## GaSb in Fm-3m
r2SCAN results
heat of formation: 0.1 eV per atom
experiment: GaSb (F-43m): formation enthalpy = -41.8 kJ/mol, or -0.217 eV/atom (298 K)

## Ba2SnTiO6 in P4/mmm, initial symmetry Pmm2
r2SCAN results
heat of formation: -3.0 eV per atom

## RbFeF6 in R-3
r2SCAN results
heat of formation: -2.3 eV per atom

## Mn2Pt3Au3 in Pmmm
LDA results
remark: doubtful: it includes the strain energy of another functional's geometry
heat of formation: -0.1 eV per atom

## GeHfO3 in Pm-3m
TM results
heat of formation: -2.2 eV per atom

## Ni2CuSe6 in C2/m
rVV10 results
heat of formation: -0.2 eV per atom

## CaYLi2Sn2 in P-3m1
PET-OMat-S (machine-learned potential) results
heat of formation: -0.6 eV per atom

## TiTe in P-6m2
MACE-MPA-0 (machine-learned potential) results
heat of formation: -0.6 eV per atom

## Al2SeSCl2 in Pm
PBEsol+D3(BJ) results
heat of formation: -1.2 eV per atom

## PdAg2CuIn2 in P3m1
PBEsol results
heat of formation: -0.1 eV per atom

## TlNiInF6 in P312
PBEsol results
heat of formation: -2.0 eV per atom

## WTa3Co7Cu in P3m1
mBEEF results
remark: doubtful: it includes the strain energy of another functional's geometry
heat of formation: -0.1 eV per atom

## HfInS2 in R-3m
HSE06 results
remark: doubtful: it includes the strain energy of another functional's geometry
heat of formation: -1.2 eV per atom

## MgCeCu2 in P63/mmc
r2SCAN results
heat of formation: -0.1 eV per atom

## Sc2GeTe in I-42d
PET-OMat-S (machine-learned potential) results
heat of formation: -0.5 eV per atom

## Ba3CaRu2Se9 in P-3m1
PBEsol results
heat of formation: -0.9 eV per atom